Simulation summary

Task: estimate the HSE06 (relaxed in HSE06) result for molecular O₂ at an interstitial site in a-In-Zn-O (In:Zn atomic ratio 1:2) (at a site beside a void where it rests at charge 0 as a triplet O2 molecule, with O bonded to In at 2.62 Å, and O bonded to no metal, Fermi level at the conduction band minimum, against O2 gas) (remark: a learned potential made the glass; not checked against measurements, and a related check on crystals missed; without dispersion; one site in one model).
Answer: formation energy in charge state 0 0.83 eV, formation energy in charge state -1 0.14 eV and formation energy in charge state -2 -0.26 eV

Task: estimate the RPBE//rev-vdW-DF2 result for Co(0001) with adsorbed CH₃C(O)N (remark: the same calculation in rev-vdW-DF2 missed its lab check).
Answer: ΔE_form (ref. CH₄(g), NH₃(g), H₂O(g), H₂(g)) 3.12 eV

Task: estimate the HISS result for the O-site F dopant in low-density a-InGaZnO₄ (5.53 g/cc) (at an O site originally bonded to Zn at 2.07 Å, In at 2.09 Å, In at 2.15 Å, Zn at 2.17 Å, Fermi level at the conduction band minimum, against ½F2 and ½O2) (remark: a learned potential made the glass; not checked against measurements; one site in one model).
Answer: formation energy in charge state +1 -0.61 eV

Task: estimate the HISS result for the N_O defect in a-In-Ga-Zn-O with a cation ratio of In:Ga:Zn = 1:4:1 (at an O site originally bonded to Ga at 1.80 Å, Ga at 1.81 Å, Ga at 2.03 Å, Fermi level at the conduction band minimum, against ½N2 and ½O2) (remark: a learned potential made the glass; not checked against measurements, and a related check on crystals missed; one site in one model).
Answer: formation energy in charge state -1 3.94 eV

Task: estimate the RPBE//rev-vdW-DF2 result for Ir(111) with adsorbed CH₂CCCHCH₂CHC (remark: the same calculation in rev-vdW-DF2 missed its lab check).
Answer: E_f (vs. CH₄(g), H₂(g)) 8.62 eV

Task: estimate the RPBE//rev-vdW-DF2 result for CCHCHCHC(C)CHC adsorbed on Ru(0001) precovered with 2.0 CN per nm² (1.02 nm² cell) (remark: the same calculation in rev-vdW-DF2 missed its lab check on clean surfaces).
Answer: E_f (vs. CH₄(g), H₂(g)) 10.28 eV and adsorption energy penalty vs. the clean surface (positive = weaker binding) 0.23 eV

Task: estimate the HSE06 result for interstitial-type O defect near the boundary of non-crystalline HfO₂ on non-crystalline SiO₂ (2.2 Å into the amorphous SiO2 from interface 2, bonded to 1 O + 1 Si at charge 0, bonded to 1 Hf + 1 Si at charge -2, Fermi level at the VBM of amorphous HfO2, against O2 molecules) (remark: one site in one model; includes a wider rearrangement of the stack; the defect moves or rebonds away from this site; not converged with the cell's size; not checked against measurements).
Answer: defect formation energy in charge state -1 2.87 eV

Task: estimate the RPBE//rev-vdW-DF2 result for the CH₂CH₂CHCHCH ring adsorbed on Ni(111) (remark: the same calculation in rev-vdW-DF2 missed its lab check).
Answer: E_f (vs. CH₄(g), H₂(g)) 5.96 eV

Q: What does r2SCAN+rVV10//rev-vdW-DF2 give for Mo((CH3)3CN)(N(CH3)2)2 adsorbed on Mo(111) (remark: the same calculation in rev-vdW-DF2 missed its lab check)?
A: The formation energy referenced to solid Mo and gas-phase CH₄, NH₃ and H₂ is 3.20 eV.

Task: estimate the RPBE//rev-vdW-DF2 result for SiI3 adsorbed on Si-terminated tetragonal MoSi2(112) (remark: the same calculation in rev-vdW-DF2 missed its lab check).
Answer: energy of formation from HI(g), SiH₄(g) and H₂(g) -2.41 eV

Task: estimate the rev-vdW-DF2 result for Al(CH₃)Br/Al₃Sc(111) with mixed Al/Sc termination (remark: this method missed its lab check).
Answer: formation energy referenced to solid Al and gas-phase HBr, CH₄ and H₂ -1.75 eV

Q: What does DD-PBE0 give for O interstitial in amorphous In-Ga-Zn-O (In:Ga:Zn = 4:1:1) (at a site where it rests at charge 0 as a peroxide ion, with O bonded to In at 2.22 Å, In at 2.30 Å, In at 2.30 Å, and O bonded to In at 2.16 Å, In at 2.17 Å, Fermi level at the conduction band minimum, against ½O2) (remark: a learned potential made the glass; not checked against measurements, and a related check on crystals missed; a single hole may be bound too weakly; one site in one model; includes a lasting rearrangement of the glass)?
A: The formation energy in charge state -1 is 0.18 eV.